Calculated properties

We ran RPBE-D3//r2SCAN+rVV10 on bare m-HfO2(001) with adsorbed TaCl5 (coverage 0.95 per nm², reacted: split into TaCl4 (on Hf and O) and Cl (on Hf), 1 Ta-Cl bond opened) (remark: not checked against measurements; the surface is metastable, as it has a lower form; other products may be lower) and found that its reactive adsorption energy from the gas (negative if exothermic) is -3.43 eV.
When the reaction Ru(Me-amd)2(CO)2* → Ru(Me-amd)(CO)2* + Me-amd* on Ru(10-15) precovered with 11.8 H per nm² (1.69 nm² cell, Me-amd: N,N'-dimethylacetamidinate) is calculated with harmonic transition-state theory on rev-vdW-DF2 (remark: this method missed its lab check on clean surfaces' barriers; the barrier may be far too high, as the path may not begin at the reactant's lowest pose; the saddle has no imaginary mode on a rigid slab; any barrier to entering the layer is left out; may be too fast, as any rise to the separated fragments isn't counted), the log10 of the reaction probability per collision from the gas (300 °C, if the layer doesn't block it) is 0.0.
When a freestanding anatase-phase (I41/amd) TiO2 nanosheet with (101) faces and 6 cation layers (1 Hf (on Ti) per 39 Å² 2×1 cell, clean faces, dopants in the first cation layer) is calculated with PBEsol on r2SCAN+rVV10 geometries (remark: the same calculation in r2SCAN+rVV10 missed its lab check), the segregation energy from the film's middle (negative if favorable) is -0.060 eV per Hf.
We ran r2SCAN on an O atom (bonded to 1 In, 2 Ga and 1 Zn; 2.62 Å from the defect) at interstitial H (charge -1; as H on metal; nearest metals Ga at 1.6 Å, In at 2.6 Å, Ga at 2.7 Å, Zn at 2.7 Å and Ga at 2.8 Å) in non-crystalline In–Ga–Zn oxide with [In]:[Ga]:[Zn] = 2:1:1 (remark: such values missed their lab check; a learned potential made the glass; usually not the lowest form at this charge) and found that its quadrupole coupling C_Q of ¹⁷O is 2.05 MHz and its field-gradient asymmetry η is 0.65.
We ran RPBE//r2SCAN+rVV10 on the reaction O-H* + Cu(hfac)2 → O-Cu(hfac)* + Hhfac (first ligand exchange) on hydroxylated alpha-Al2O3 (0001) surface with 15.3 bridging OH groups per square nanometre (1.37 nm² surface cell) (remark: not checked against measurements) and found that its adsorption energy before reaction (negative if bound) is 0.69 eV, its reaction energy (from the separated reactants to the separated products) is 1.35 eV, its reaction energy (from the separated reactants to the separated products, at the best site found) is 1.22 eV, its reaction energy (from the separated reactants to the adsorbed products, before desorption) is 1.69 eV and its desorption energy of the gaseous product is -0.34 eV.
When the reaction O-H* + Zn(acac)2 → O-Zn(acac)* + Hacac (first ligand exchange) on wurtzite ZnO(0001) with a bridging hydroxyl coverage of 5.6 OH/nm² (1.08 nm² surface cell) is calculated with ωB97M-V//r2SCAN+rVV10 (remark: not checked against measurements; a bond of the adsorbed molecule has already changed; the polar slab has an unscreened field), the adsorption energy before reaction (negative if bound) is -2.28 eV.
We ran PBE0-D3(BJ)//ωB97X-D3(BJ) on the gas-phase abstraction Nb(CH3)3Cl2 + SiCl3 → Nb(CH3)3Cl + SiCl4 (remark: the same calculation in ωB97M-V missed its lab check on transition metals' reaction enthalpies) and found that its reaction enthalpy at 298 K is -74.4 kJ/mol.
We ran r2SCAN on a Ga vacancy near the interface of SiO2 on the polar faces of Al0.25Ga0.75N (1.2 Å into the Al0.25Ga0.75N from interface 2, the N face, (000-1), of Al0.25Ga0.75N against SiO2, at a site bonded to 4 N, Fermi level at the VBM of Al0.25Ga0.75N, against α-Ga) (remark: one site in one model; the defect moves or rebonds away from this site; includes a wider rearrangement of the stack; not converged with the cell's size; not checked against measurements) and found that its formation energy (charge +3) is 2.84 eV.
We ran r2SCAN on an O atom (bonded to 1 In and 3 Zn; 3.04 Å from the defect) at an O vacancy (charge +2; the missing O was bonded to 4 Zn; nearest metals Zn at 2.5 Å, Zn at 2.6 Å, Zn at 2.6 Å, Zn at 2.9 Å and Zn at 3.0 Å) in non-crystalline In–Ga–Zn oxide with [In]:[Ga]:[Zn] = 5:1:6 (remark: such values missed their lab check; a learned potential made the glass) and found that its quadrupole coupling C_Q of ¹⁷O is -2.12 MHz and its field-gradient asymmetry η is 0.80.
When an S atom (bonded to Si and Ti of the surface) of reacted SO2 (split into 2 × O (on Si and Ti) and S (on Si and Ti)) on pristine C54 TiSi2(001) (0.64 nm⁻² coverage) is calculated with RPBE ΔSCF on r2SCAN+rVV10 geometries (remark: its lab check passed, but had no case like this; the thin slab distorts; the surface is metastable, as it has a lower form; other products may be lower), the core-level S 2p3/2 binding energy (from the Fermi level, calibrated to one measured line) is 160.80 eV.
We ran r2SCAN+rVV10 on the reaction H* + H* → H2(g) (recombinative desorption) at two bonded surface atoms (Al-H and As-H) on otherwise bare GaAs(110) (1.35 nm² surface cell) and found that its H-H distance at the transition state (a bond that the reaction forms) is 1.24 Å, its Al-H distance at the transition state (a bond that the reaction breaks) is 1.66 Å, its As-H distance at the transition state (a bond that the reaction breaks) is 1.76 Å and its lower bound on the transition state's imaginary frequency is 911 cm-1.
We ran DD-RSH-CAM on vanadium (V, which isn't a vacancy) on Mg's site in Mg3CdTe4 (P-43m) (an ordered alloy) (remark: this method missed its lab check on levels) and found that its zero phonon line (electron capture at charge +1) is 2.56 eV, its relaxation energy (electron capture at charge +1) is 0.41 eV, its mean phonon energy (electron capture at charge +1) is 21 meV, its lower bound on the Huang Rhys factor (electron capture at charge +1) is 19.4, its classical barrier to nonradiative capture (electron capture at charge +1) is 2.84 eV and its emission peak if radiative (electron capture at charge +1) is 2.15 eV.
When an In atom (bonded to 6 O at 2.08 to 2.52 Å) in amorphous In-Ga oxide (In:Ga = 3:1) (defect-free, quenched sample 7) is calculated with HSE06 on r2SCAN geometries (remark: such values missed their lab check, which had only other elements; a learned potential made the glass), the quadrupole coupling C_Q of ¹¹⁵In is -151 MHz.
When the Ga_Ge-S_Ge associate in Ge (total spin moment of 0 μB in the +1 charge state and 1 μB in the 0 charge state) is calculated with DD-r2SCAN (remark: depends on the cell's size), the mass-weighted displacement ΔQ between the charge states (+1/0) is 1.27 amu^½ Å and the largest displacement of an atom between the charge states (+1/0) is 0.06 Å.
We ran r2SCAN on an In atom (bonded to 6 O at 2.06 to 2.27 Å) in non-crystalline In–Ga–Zn oxide with [In]:[Ga]:[Zn] = 2:1:2 (pristine structure from quench run 5) (remark: such values missed their lab check, which had only other elements; a learned potential made the glass) and found that its quadrupole coupling C_Q of ¹¹⁵In is 197 MHz and its field-gradient asymmetry η is 0.61.
We ran HSE06 on Li on Ga's site next to Si on Ga's site in beta-Ga2O3 (C2/m) (charge 0, spin 1/2, on the Ga site with 4 O at a mean 1.84 Å and the Ga site with 4 O at a mean 1.84 Å, about C1 symmetry, nucleus: Ga with 4 O at 1.83 to 1.86 Å, 3.3 Å from the atom with the most spin) (remark: the isotropic part lacks core polarization) and found that its isotropic ⁶⁹Ga hyperfine coupling a is -14.0 MHz and its axial ⁶⁹Ga hyperfine coupling b (A∥ = a + 2b) is 0.49 MHz.
When a Be_i center in Si (charge +1, spin 1/2, about D3d symmetry, nucleus: Be with 6 Si at 2.29 to 2.30 Å, part of the defect and with the most spin) is calculated with HSE06, the isotropic ⁹Be hyperfine coupling a is -13.9 MHz, the axial ⁹Be hyperfine coupling b (A∥ = a + 2b) is -3.92 MHz, the quadrupole coupling eQVzz/h of ⁹Be is 0.24 MHz, the net spin on the atom (in its Voronoi cell) is 0.357 electrons, the net s spin on the atom (in its PAW sphere) is 0.012 electrons and the net p spin on the atom (in its PAW sphere) is 0.122 electrons.
When gaseous CHClBr (name: bromochloromethyl radical) is calculated with G0W0@ωB97X-D3(BJ)//ωB97X-D3(BJ) (remark: not checked against measurements), the binding energy of occupied level 1 (counted from the highest, with levels of like energy grouped) is 8.6 eV, the binding energy of occupied level 2 (counted from the highest, with levels of like energy grouped) is 11.3 eV, the binding energy of occupied level 3 (counted from the highest, with levels of like energy grouped) is 11.9 eV, the binding energy of occupied level 4 (counted from the highest, with levels of like energy grouped) is 12.1 eV, the binding energy of occupied level 5 (counted from the highest, with levels of like energy grouped) is 13.2 eV and the binding energy of occupied level 6 (counted from the highest, with levels of like energy grouped) is 14.3 eV.
When one magnesium atom on an unsupported 1T-HfSe2 monolayer with two selenium vacancies, one on each side, at the closest possible distance (at the top of the penetration barrier) is calculated with r2SCAN+rVV10, the distance from the sheet's mid-plane is 0.00 Å, the Bader charge of Mg is 1.21 e, the shortest Mg-Hf distance is 2.77 Å and the deformation energy of the sheet is 0.48 eV.
We ran HSE06 on r2SCAN geometries on one extra Y atom in 7% F fluorosilicate glass (SiOF) (electron chemical potential at midgap) (remark: not checked against measurements; the glass is a bond-switching model) and found that its most stable charge state is 1 e.
We ran DD-PBE0 on HSE06 geometries on the Mg_B-Vac_N associate in h-BN (P63/mmc) (at the measured lattice, charge +1, spin 1/2, about Cs symmetry, nucleus: N with 3 B at 1.44 Å, 2.44 Å from the atom with the most spin, mean of 2 alike) and found that its isotropic ¹⁴N hyperfine coupling a is 4.95 MHz, its axial ¹⁴N hyperfine coupling b (A∥ = a + 2b) is 1.60 MHz, its quadrupole coupling eQVzz/h of ¹⁴N is 0.20 MHz and its net spin on the atom (in its Voronoi cell) is 0.026 electrons.
We ran r2SCAN on an extra Ag atom in hydrogenated amorphous carbon (a-C:H) with 36% H (mean over cells' lowest sites) (remark: not checked against measurements; the glass is a bond-switching model; charge or spin leaves the guest in some cells) and found that its transition level above valence band (+1/0) is 1.00 eV and its transition level above valence band (0/-1) is 2.04 eV.
We ran harmonic transition-state theory on optB88-vdW//rev-vdW-DF2 on the reaction SiHCl3* → SiCl3* + H* on Co/Si-terminated CoSi(100) precovered with 3.4 CO per nm² (1.17 nm² cell) (remark: the same calculation in rev-vdW-DF2 missed its lab check on clean surfaces' barriers; an earlier saddle may be higher; may be too fast, as any rise to the separated fragments isn't counted) and found that its log10 of the reaction probability per collision from the gas (300 °C, if the layer doesn't block it) is 0.0.
We ran rev-vdW-DF2 on the band of the rock of CH3 bonded to Si (the 3rd highest in wavenumber of 3 such; one mode per cell) at the reacting site after the step SiMe3(NMe2) → SiMe3* + NMe2* on uncovered GaN(10-10) (cell area 1.0 nm²) (remark: not checked against measurements; the product may have lower forms) and found that its infrared intensity (per cell, field normal to the surface) is 0.0 km/mol.
When the F_O defect in a-Ga-Zn-O (Ga/Zn = 1/1) (O site with bond lengths of 1.92, 1.96 Å (O–Ga) and 2.00, 2.21 Å (O–Zn) before defect formation, ε_F at the CBM, μ = ½E(F2) and ½E(O2)) is calculated with DD-PBE0 (remark: a learned potential made the glass; not checked against measurements; one site in one model), the formation energy (charge -1) is -0.09 eV.
We ran B3LYP-D4/C-PCM on the aqueous oxidation of the Si-Ge bond of SiH3-GeH3 (a cluster model of SiGe) by ClO⁻ (3 further explicit waters, etchant at 1 mol/L, one-step oxidation) (remark: this method missed its lab check; only the oxidant's O transfer was searched, and its Cl transfer may be much faster; ωB97M-V's barriers for Ge and SiGe are far above those from measured etch rates) and found that its Gibbs energy rise at 25 °C (between the two points that set ωB97M-V's barrier) is 58.1 kJ/mol.
When one triplet O2 molecule in Si44O66 model of amorphous SiOₓ with x = 1.5 is calculated with r2SCAN on r2SCAN+rVV10 geometries (remark: not checked against measurements; the glass is a bond-switching model; the search can miss sites where the gas takes an electron or reacts), the barrier to permeation (highest point of the easiest path through the glass, relative to the free gas, median over 5 cells) is 0.83 eV and the barrier to diffusion (highest point of the easiest path through the glass, relative to the lowest site, median over 5 cells) is 0.92 eV.
We ran r2SCAN on GaN (P63mc) with Hf on 6.25% of the Ga sites (2.7×10²¹ cm⁻³) (periodic array of neutral dopants, at the undoped r2SCAN lattice, no spin-orbit coupling) (remark: the same calculation in HSE06 missed its lab check; the mass is rough, as the band is strongly mixed) and found that its optical effective mass of the electrons is 0.743 m_e and its unscreened plasma energy is 2.26 eV.
When a C atom (in C2H6N; bonded to 3 H and N; C-N 1.45 Å) of reacted ZrCp(NMe2)3 (split into C9H17N2Zr (on Al and N) and C2H6N (on Al)) on clean (10-10) surface of AlN (0.59 nm⁻² coverage) is calculated with PBEsol ΔSCF on r2SCAN+rVV10 geometries (remark: its lab check passed, but had no case like this; other products may be lower), the core-level C 1s binding energy (from the vacuum level of the adsorbate-free surface, calibrated to one measured line) is 289.98 eV.
We ran binary-encounter-Bethe (BEB) theory on G0W0 levels//ωB97X-D3(BJ) on gaseous Cu(nacnac)(C2H4) (name: (N,N'-dimethyl-2,4-pentanediiminato)(ethylene)copper) (remark: not checked against measurements) and found that its electron-impact ionization rate coefficient (Maxwellian electrons, kT = 2 eV) is 1.6e-15 m³/s, its electron-impact ionization rate coefficient (Maxwellian electrons, kT = 3 eV) is 9.1e-15 m³/s, its electron-impact ionization rate coefficient (Maxwellian electrons, kT = 5 eV) is 4.8e-14 m³/s and its electron-impact ionization rate coefficient (Maxwellian electrons, kT = 10 eV) is 2.3e-13 m³/s.
When a C atom (in C11H20O2; bonded to O and 2 C, and to N of the surface) of reacted 2,2,6,6-tetramethyl-3,5-heptanedione (enol) (inserted into a surface Si-N bond) on a-Si3N4 with 4.3 NH2/nm² and 4.3 NH/nm² (0.43 nm⁻² coverage) is calculated with r2SCAN ΔSCF on r2SCAN+rVV10 geometries (remark: its lab check passed, but had no case like this; one small patch, and a learned potential made the glass; the surface is metastable, as it has a lower form; other products may be lower), the core-level C 1s binding energy (from the vacuum level of the adsorbate-free surface, calibrated to one measured line) is 291.18 eV.
When AlFe (Pm-3m) (fully relaxed (110)[001] shear deformation) is calculated with r2SCAN (remark: a lower, probably false magnetic state was set aside; run without spin, though a magnetic state lies lower at the highest stress; past the first instability in r2SCAN), the distance between the Fe-Al neighbours that the load stretches most (at 17.5% shear strain) is 2.724 Å, the distance between the Fe-Al neighbours that the load stretches most (at 21% shear strain) is 2.786 Å, the distance between the Fe-Al neighbours that the load stretches most (at 24.5% shear strain) is 2.850 Å, the distance between the Fe-Al neighbours that the load stretches most (at 28% shear strain) is 2.915 Å, the distance between the Fe-Al neighbours that the load stretches most (at 31.5% shear strain) is 2.978 Å and the distance between the Fe-Al neighbours that the load stretches most (at 35% shear strain) is 3.040 Å.